Computed values

formula; space group; case; theory; remark; result
FeNi14Si; P4/mmm; -; PBEsol; -; "density of states within about 0.4 eV of the Fermi level 1.299 states/eV per atom; spin polarisation near the Fermi level -45.05 %; largest spin moment on one atom 2.732 μB"
Al5PtRh4(110) slab; #123; 8.3 Å thick layer; r²SCAN; -; work function 4.8 eV
Ga4Ca(100) slab; #139; 6.5 Å thick layer; r²SCAN; -; work function 4.1 eV
B20 AlPt; -; substitutional germanium impurity at the aluminum site, 1 out of 16; PET-OMat-S (machine-learned potential); -; substitution energy 1.6 eV
Al2InAs3; #36; -; HSE12s; -; calculated band gap 2.1 eV
In3S4; #141; substitutional nickel impurity at the indium site (6-fold site), 1 out of 12; r²SCAN; doubtful; "net spin moment of the cell 1.399 μB; largest spin moment on one atom 1.176 μB"
AgCa5(010) slab; #12; 7.7 Å thick layer; r²SCAN; -; work function 2.8 eV
SnZr4PN2; #187; -; r²SCAN; -; "lattice constant a 3.374 Å; lattice constant c 13.23 Å; density 6.910 g/cm³; mean distance to the nearest neighbour 2.438 Å; shortest distance between two atoms 2.292 Å"
HgCd2O3(11-20) slab; #166; 3.4 Å thick layer; r²SCAN+rVV10; -; ionization energy 5.6 eV
LaIrPdAs2; P4/nmm; Zr substituting for La, 1 in 8; r²SCAN; -; "lattice constant a 4.403 Å; lattice constant c 9.812 Å; mean distance from the doped site to its 18 nearest neighbours 3.318 Å; change in volume per atom -1.134 %"
YTiGe; I4/mmm; neutral Ti-on-Y antisite, 30-atom cell; PBEsol; -; "density of states within about 0.4 eV of the Fermi level 1.131 states/eV per atom; spin polarisation near the Fermi level -6.27 %; net spin moment of the cell 11.38 μB; largest spin moment on one atom 0.712 μB"
Ga13Si2Al5B5As25; #1; near pair; r²SCAN; -; "calculated widest gap near the Fermi level 0.950 eV; calculated gap between filled and empty levels 0.000 eV"